First-principles data

- theta-Al2O3, pair made of an aluminum vacancy and a nitrogen dopant on an oxygen site (V_Al–N_O), charge -2, spin 1, on the Al site with 4 O at a mean 1.77 Å and the O site with 3 Al at a mean 1.83 Å, about Cs symmetry, nucleus: O with 4 Al at 1.80 to 2.03 Å, 2.68 Å from the atom with the most spin, mean of 2 alike: PBEsol on HSE06 geometries isotropic ¹⁷O HFCC -3.64 MHz, A_dip(¹⁷O) (A∥ = A_iso + 2A_dip) -2.64 MHz, electric quadrupole interaction constant eQV_zz/h of O-17 -0.90 MHz, Voronoi spin population of the atom 0.029 electrons
- hafnium oxide (HfO2) (space group Pca21, orthorhombic), pair made of a nitrogen dopant on an oxygen site and an aluminum dopant on a hafnium site (N_O–Al_Hf), charge +1, spin 1/2, on the O site with 3 Hf at a mean 2.10 Å, about C1 symmetry, nucleus: O with 1 N at 1.41 Å and 2 Hf at 2.15 to 2.27 Å, 1.41 Å from the atom with the most spin: PBEsol on HSE06 geometries (remark: the electron may be partly the host's own) isotropic ¹⁷O HFCC -2.14 MHz, A_dip(¹⁷O) (A∥ = A_iso + 2A_dip) -19.8 MHz, electric quadrupole interaction constant eQV_zz/h of O-17 -11.0 MHz, Voronoi spin population of the atom 0.112 electrons
- monoclinic ZrO2, pair made of a silicon dopant on a zirconium site and a hafnium dopant on a zirconium site (Si_Zr–Hf_Zr), charge -1, spin 1/2, about C1 symmetry, nucleus: O with 3 Zr at 2.08 to 2.14 Å, 2.84 Å from the atom with the most spin: PBEsol on HSE06 geometries isotropic ¹⁷O HFCC -35.9 MHz, A_dip(¹⁷O) (A∥ = A_iso + 2A_dip) -3.50 MHz, electric quadrupole interaction constant eQV_zz/h of O-17 0.70 MHz, Voronoi spin population of the atom 0.046 electrons